Calculated properties

Q: What does r2SCAN meta-GGA give for an In atom (neighbours O at 2.10, 2.10, 2.13, 2.18 and 2.21 Å; nearest metal Ga at 2.91 Å; 4.75 Å from the defect) at an O vacancy (charge +1; the missing O was bonded to 2 In and 1 Ga; nearest metals In at 2.0 Å, Ga at 2.0 Å, In at 2.7 Å, Ga at 2.9 Å and Zn at 3.3 Å) in underdense amorphous InGaZnO4 of density 5.53 g/cm³ (remark: a learned potential made the glass; this form is never the stable one in HSE06)?
A: The net s spin on the atom (in its PAW sphere) is 0.003 electrons, the net p spin on the atom (in its PAW sphere) is 0.003 electrons and the net d spin on the atom (in its PAW sphere) is 0.001 electrons.